First-principles data

- GeO₁₂Si₄Sn (C222, #21): DFT-PBE (remark: doubtful: the cell and its end members may not have kept one structure) GeSi₂O₆–SnSi₂O₆ mixing energy (C222 endmembers as reference) 4.165 meV/atom